First-principles data

## barium copper phosphide BaCu8P4 [P-1]
HSE06 hybrid DFT results
calculated band gap: 0.00 eV

## barium chromium sulfide BaCrS3 [P6_3/mmc], (10-10) face, 11.4 Å slab
DFT (PBEsol) results
calculated band gap: 0.00 eV

## manganese platinum germanide MnPtGe [P-6m2], (11-20) face, 4.2 Å slab
PBEsol+DMFT results
calculated band gap: 0.00 eV

## LaCoIrGe2 [I-4m2]
GAM results
calculated band gap: 0.00 eV

## intermetallic Mg4La2NdAg4 [Immm]
r2SCAN meta-GGA results
calculated band gap: 0.00 eV

## NbNi4P2 [P42/mnm], (001) surface, 8.8 Å film
DFT (PBEsol) results
calculated band gap: 0.00 eV

## AlAuCuInTe4 [C2]
HSE06 hybrid DFT results
calculated band gap: 1.08 eV

## HfZrSn [P4/nmm], (001) surface, 7.9 Å film
HSE06 hybrid DFT results
calculated band gap: 0.00 eV